Calculated properties

[rSCAN] germanium(II) selenide, 2D sheet (remark: doubtful): CBM depth below vacuum = 3.39 eV
[DFT-PBE] ordered In0.75Ga0.25S, 2D sheet (remark: doubtful): CBM depth below vacuum = 4.69 eV
[LAK] ordered SnS0.5Se0.5, 2D sheet: CBM depth below vacuum = 3.01 eV
[HSE06@PBE] BiSbGa2Te6, 2D sheet, +6% biaxial strain in its plane (remark: doubtful): CBM depth below vacuum = 4.77 eV
[r2SCAN+D3(BJ)] ScBiSe2Te, 2D sheet (remark: doubtful): CBM depth below vacuum = 4.01 eV
[DFT (LDA)] gallium monoselenide, 2D sheet, -1% biaxial strain in its plane: CBM depth below vacuum = 3.69 eV
[DFT-PBEsol] GeSb2S4, 2D sheet (remark: doubtful): CBM depth below vacuum = 6.18 eV
[PBE+D2] MnI2, sheet (remark: not the ground state): CBM depth below vacuum = 4.24 eV
[RPBE] GeSSe, 2D sheet (remark: doubtful): CBM depth below vacuum = 5.82 eV
[WC] GaAsP2, sheet, -0.75% uniaxial strain along a shortest lattice vector (remark: doubtful): CBM depth below vacuum = 5.23 eV
[hybrid DFT (HSE06)] WMoO6, sheet (remark: doubtful): CBM depth below vacuum = 7.99 eV
[PW91] Mg2PbBr6, 2D sheet: CBM depth below vacuum = 3.53 eV
[DFT (r2SCAN)] Sb2Ge3O9, sheet, +0.5% uniaxial strain in its plane, at right angles to a shortest lattice vector: CBM depth below vacuum = 2.01 eV
[DFT (r2SCAN)] HfSnS2Se2, 2D sheet, +1% uniaxial strain along a shortest lattice vector (remark: doubtful): CBM depth below vacuum = 6.12 eV
[DFT (r2SCAN)] HfZrSnS6, 2D sheet, -1.2% biaxial strain in its plane: CBM depth below vacuum = 5.81 eV
[DFT (r2SCAN)] CdBi2Se4, 2D sheet: CBM depth below vacuum = 4.93 eV
[DFT-PBE] HfZrTiSe6, sheet: CBM depth below vacuum = 5.23 eV
[DFT-PBEsol] MgSn5O6, 2D sheet (remark: doubtful): CBM depth below vacuum = 2.33 eV
[DFT (r2SCAN)] tin(II) oxide, 2D sheet: CBM depth below vacuum = 2.31 eV
[DFT (r2SCAN)] PbO, sheet: CBM depth below vacuum = 1.83 eV
[LAK] ZrSSe, 2D sheet: CBM depth below vacuum = 5.08 eV
[HSE06@PBE] indium(II) sulfide, 2D sheet, +0.75% uniaxial strain in its plane, at right angles to a shortest lattice vector: CBM depth below vacuum = 4.48 eV
[HSE06@PBE] Ga4Te2SeS, 2D sheet, +1% uniaxial strain along a shortest lattice vector (remark: doubtful): CBM depth below vacuum = 3.79 eV
[PBE+SOC] WMo3SSe7, 2D sheet, +2% biaxial strain in its plane (remark: doubtful): CBM depth below vacuum = 4.29 eV